Computed values

Zr4TaWTc4C5 [Pma2] by DFT (PBEsol) → net moment 0.00 μB per atom
Li4BeSe3 [I4_1/a] by HSEsol → calculated band gap 3.38 eV